With PBEsol, we obtain for KNa3Nb4O12 [Im-3m] (remark: doubtful: the cell and its end members may not have kept one structure) an energy of mixing ΔE<sub>mix</sub> (reference states: KNbO<sub>3</sub> and NaNbO<sub>3</sub>, both in space group Pm-3m) of 0.731 meV atom⁻¹.